Computed values

We ran r2SCAN meta-GGA on LuInSb2O8 [Cm] and found that its electron effective mass is 0.34 mₑ.
When V2Sn [I4/mmm] (at 3 GPa) is calculated with r2SCAN meta-GGA, the volumetric strain is -1.798 %.
We ran DFT (PBEsol) on BaRh2GaP [Fmm2] and found that its mean atomic volume is 19.8 Å³ per atom.
We ran DFT-LDA on Cu2SiSe3 [Cc] and found that its calculated minimum vertical band gap is 0.344 eV.